Simulation summary

beta-BaZn$_2$As$_2$, conduction electrons; r²SCAN + SOC (remark: The undoped crystal's own electrons and holes change the coefficient by 10 μV/K or more up to 10¹⁹ per cm³ at 300 K, up to 10¹⁹ at 600 K and up to 10²⁰ at 900 K, and the second set's often at heavier doping and lower temperature too. Those values hang on the overlap, and on giving electrons and holes the same relaxation time. r2SCAN can close a real gap. HSE06 gives these bands a gap of 0.27 eV); S (600 K, doping 1e+18 cm⁻³): -35 μV K⁻¹; S (600 K, doping 1e+19 cm⁻³): -71 μV K⁻¹; S (600 K, doping 1e+20 cm⁻³): -88 μV K⁻¹
Cu2HgSnTe3Se (#8), mobile electrons; r²SCAN + SOC (remark: The undoped crystal's own electrons and holes change the coefficient by 10 μV/K or more up to 10¹⁹ per cm³ at 300 K, up to 10²⁰ at 600 K and up to 10²⁰ at 900 K, and the second set's often at heavier doping and lower temperature too. Those values, of which some even have their sign reversed, hang on the overlap, and on giving electrons and holes the same relaxation time. r2SCAN can close a real gap. HSE06 gives these bands a gap of 0.15 eV); S (600 K, doping 1e+18 cm⁻³): -9 μV K⁻¹; S (600 K, doping 1e+19 cm⁻³): -16 μV K⁻¹; S (600 K, doping 1e+20 cm⁻³): -67 μV K⁻¹; S (600 K, doping 1e+21 cm⁻³): -33 μV K⁻¹
Li$_2$CaSiO$_4$ (I$\bar{4}$2m, tetragonal), conduction electrons; HSE06 + SOC; S (600 K, doping 1e+18 cm⁻³): -494 μV K⁻¹; S (600 K, doping 1e+19 cm⁻³): -298 μV K⁻¹; S (600 K, doping 1e+20 cm⁻³): -124 μV K⁻¹
AlSbO4 (Cmmm), electrons; r²SCAN + SOC; S (600 K, doping 1e+18 cm⁻³): -438 μV K⁻¹; S (600 K, doping 1e+19 cm⁻³): -245 μV K⁻¹; S (600 K, doping 1e+20 cm⁻³): -89 μV K⁻¹
AgMg$_2$AlSe$_4$ (I$\bar{4}$2m, tetragonal), hole-type charge carriers; HSE06 + SOC; S (600 K, doping 1e+18 cm⁻³): 784 μV K⁻¹; S (600 K, doping 1e+19 cm⁻³): 586 μV K⁻¹; S (600 K, doping 1e+20 cm⁻³): 387 μV K⁻¹; S (600 K, doping 1e+21 cm⁻³): 189 μV K⁻¹
SnP$_3$O$_9$ (P312, trigonal), conduction electrons; HSE06 + SOC; S (600 K, doping 1e+18 cm⁻³): -608 μV K⁻¹; S (600 K, doping 1e+19 cm⁻³): -410 μV K⁻¹; S (600 K, doping 1e+20 cm⁻³): -217 μV K⁻¹; S (600 K, doping 1e+21 cm⁻³): -41 μV K⁻¹
beta-SiC, hole-type charge carriers; HSE06 + SOC; S (600 K, doping 1e+18 cm⁻³): 713 μV K⁻¹; S (600 K, doping 1e+19 cm⁻³): 515 μV K⁻¹; S (600 K, doping 1e+20 cm⁻³): 318 μV K⁻¹; S (600 K, doping 1e+21 cm⁻³): 134 μV K⁻¹
CaAuSb (P6$_3$mc, hexagonal), conduction electrons; r²SCAN + SOC (remark: The undoped crystal's own electrons and holes change the coefficient by 10 μV/K or more up to 10¹⁹ per cm³ at 300 K, up to 10²⁰ at 600 K and up to 10²⁰ at 900 K, and the second set's often at heavier doping and lower temperature too. Those values, of which some even have their sign reversed, hang on the overlap, and on giving electrons and holes the same relaxation time. r2SCAN can close a real gap); S (600 K, doping 1e+18 cm⁻³): -14 μV K⁻¹; S (600 K, doping 1e+19 cm⁻³): -19 μV K⁻¹; S (600 K, doping 1e+20 cm⁻³): -63 μV K⁻¹; S (600 K, doping 1e+21 cm⁻³): -74 μV K⁻¹
Na3MoO3F3 (R3), electrons; HSE06 + SOC; S (600 K, doping 1e+18 cm⁻³): -719 μV K⁻¹; S (600 K, doping 1e+19 cm⁻³): -521 μV K⁻¹; S (600 K, doping 1e+20 cm⁻³): -324 μV K⁻¹; S (600 K, doping 1e+21 cm⁻³): -136 μV K⁻¹
Si2ON2 (Cmc21), electrons; r²SCAN + SOC; S (600 K, doping 1e+18 cm⁻³): -485 μV K⁻¹; S (600 K, doping 1e+19 cm⁻³): -289 μV K⁻¹; S (600 K, doping 1e+20 cm⁻³): -118 μV K⁻¹
AsTeSe$_3$ (P2$_1$/m, monoclinic), hole-type charge carriers; HSE06 + SOC; S (600 K, doping 1e+18 cm⁻³): 4 μV K⁻¹; S (600 K, doping 1e+19 cm⁻³): 4 μV K⁻¹; S (600 K, doping 1e+20 cm⁻³): 3 μV K⁻¹; S (600 K, doping 1e+21 cm⁻³): -2 μV K⁻¹
Sr(PF$_6$)F (P$\bar{1}$, triclinic), conduction electrons; r²SCAN + SOC; S (600 K, doping 1e+18 cm⁻³): -520 μV K⁻¹; S (600 K, doping 1e+19 cm⁻³): -324 μV K⁻¹; S (600 K, doping 1e+20 cm⁻³): -144 μV K⁻¹
K$_2$ZnF$_4$ (I4/mmm, tetragonal), conduction electrons; r²SCAN + SOC; S (600 K, doping 1e+18 cm⁻³): -501 μV K⁻¹; S (600 K, doping 1e+19 cm⁻³): -305 μV K⁻¹; S (600 K, doping 1e+20 cm⁻³): -129 μV K⁻¹
Pt$_3$Ga$_7$ (Im$\bar{3}$m, cubic), conduction electrons; HSE06 + SOC; S (600 K, doping 1e+18 cm⁻³): -1 μV K⁻¹; S (600 K, doping 1e+19 cm⁻³): -1 μV K⁻¹; S (600 K, doping 1e+20 cm⁻³): -1 μV K⁻¹; S (600 K, doping 1e+21 cm⁻³): 2 μV K⁻¹
MgZnSnO$_4$ (Imma, orthorhombic), conduction electrons; r²SCAN + SOC; S (600 K, doping 1e+18 cm⁻³): -421 μV K⁻¹; S (600 K, doping 1e+19 cm⁻³): -229 μV K⁻¹; S (600 K, doping 1e+20 cm⁻³): -79 μV K⁻¹
Pb$_2$ZrTiO$_6$ (P4mm, tetragonal), hole-type charge carriers; r²SCAN + SOC; S (600 K, doping 1e+18 cm⁻³): 591 μV K⁻¹; S (600 K, doping 1e+19 cm⁻³): 393 μV K⁻¹; S (600 K, doping 1e+20 cm⁻³): 204 μV K⁻¹; S (600 K, doping 1e+21 cm⁻³): 70 μV K⁻¹
AgZn$_2$GaTe$_4$ (I$\bar{4}$2m, tetragonal), hole-type charge carriers; r²SCAN + SOC; S (600 K, doping 1e+18 cm⁻³): 552 μV K⁻¹; S (600 K, doping 1e+19 cm⁻³): 356 μV K⁻¹; S (600 K, doping 1e+20 cm⁻³): 176 μV K⁻¹; S (600 K, doping 1e+21 cm⁻³): 63 μV K⁻¹
ZnO (P63mc), holes; HSE06 + SOC; S (600 K, doping 1e+18 cm⁻³): 744 μV K⁻¹; S (600 K, doping 1e+19 cm⁻³): 546 μV K⁻¹; S (600 K, doping 1e+20 cm⁻³): 349 μV K⁻¹; S (600 K, doping 1e+21 cm⁻³): 163 μV K⁻¹
Cu$_2$O (Cmcm, orthorhombic), hole-type charge carriers; HSE06 + SOC; S (600 K, doping 1e+18 cm⁻³): 774 μV K⁻¹; S (600 K, doping 1e+19 cm⁻³): 576 μV K⁻¹; S (600 K, doping 1e+20 cm⁻³): 380 μV K⁻¹; S (600 K, doping 1e+21 cm⁻³): 193 μV K⁻¹
α-quartz-type GaAsO4 (P3121), electrons; HSE06 + SOC; S (600 K, doping 1e+18 cm⁻³): -474 μV K⁻¹; S (600 K, doping 1e+19 cm⁻³): -279 μV K⁻¹; S (600 K, doping 1e+20 cm⁻³): -112 μV K⁻¹
powellite (CaMoO$_4$), hole-type charge carriers; r²SCAN + SOC; S (600 K, doping 1e+18 cm⁻³): 815 μV K⁻¹; S (600 K, doping 1e+19 cm⁻³): 616 μV K⁻¹; S (600 K, doping 1e+20 cm⁻³): 418 μV K⁻¹; S (600 K, doping 1e+21 cm⁻³): 223 μV K⁻¹
BaSrGe (Pnma, orthorhombic), conduction electrons; HSE06 + SOC; S (600 K, doping 1e+18 cm⁻³): -280 μV K⁻¹; S (600 K, doping 1e+19 cm⁻³): -219 μV K⁻¹; S (600 K, doping 1e+20 cm⁻³): -87 μV K⁻¹
K$_2$PbCr$_2$O$_8$ (R$\bar{3}$m, rhombohedral), conduction electrons; r²SCAN + SOC; S (600 K, doping 1e+18 cm⁻³): -677 μV K⁻¹; S (600 K, doping 1e+19 cm⁻³): -478 μV K⁻¹; S (600 K, doping 1e+20 cm⁻³): -280 μV K⁻¹; S (600 K, doping 1e+21 cm⁻³): -98 μV K⁻¹
ThNiSn (F-43m), holes; HSE06 + SOC; S (600 K, doping 1e+18 cm⁻³): -5 μV K⁻¹; S (600 K, doping 1e+19 cm⁻³): 114 μV K⁻¹; S (600 K, doping 1e+20 cm⁻³): 156 μV K⁻¹; S (600 K, doping 1e+21 cm⁻³): 83 μV K⁻¹